Simulation summary

Crystal; Symmetry; Case; Functional; VBM depth below vacuum [eV]
Lu2CAt2; P-3m1; sheet, 1 layer; r²SCAN+D3(BJ); 4.39